CuSe₂ (Pa3̄), (100) surface plane by r²SCAN => E_surf 0.23 J m-2
PbNiF6 (R-3), (01-15) surface by r²SCAN => E_surf 0.57 J m-2
filled skutterudite LaFe4As12 (Im-3), (110) surface by r²SCAN => E_surf 1.20 J m-2
LiIn₅S₈ (F4̄3m), (100) surface plane by r²SCAN (remark: may be polar) => E_surf 0.42 J m-2
zinc-blende BP (F-43m), (110) surface by r²SCAN+rVV10 => E_surf 2.32 J m-2
α-CoI₂ (P3̄m1), (101̄0) surface plane by r²SCAN+rVV10 => E_surf 0.34 J m-2
Fe₆AlGe (P4/mmm), (102) surface plane by r²SCAN => E_surf 2.13 J m-2
MnIrCl₆ (C2), (001) surface plane by r²SCAN => E_surf 0.03 J m-2
MgZn₂Te₃ (Cc), (101) surface plane by r²SCAN+rVV10 => E_surf 0.44 J m-2
double perovskite Ba₂MgWO₆, (210) surface plane by r²SCAN+rVV10 => E_surf 1.47 J m-2
Sr₆ScGa(BO₃)₆ (R3̄), (112̄0) surface plane by r²SCAN => E_surf 1.03 J m-2
Cu₂ZnSnSeS₃ (Cm), (001) surface plane by r²SCAN => E_surf 0.39 J m-2
CaBe2Ge2-type GdIr₂Si₂, (101) surface plane by r²SCAN+rVV10 => E_surf 2.15 J m-2
LaIrGe₂ (Cmcm), (021) surface plane by r²SCAN => E_surf 1.28 J m-2
BaPbHf₂O₆ (R3), (112̄3) surface plane by r²SCAN => E_surf 1.31 J m-2
Sc₂ZnGe₂ (P4/mbm), (310) surface plane by r²SCAN => E_surf 1.22 J m-2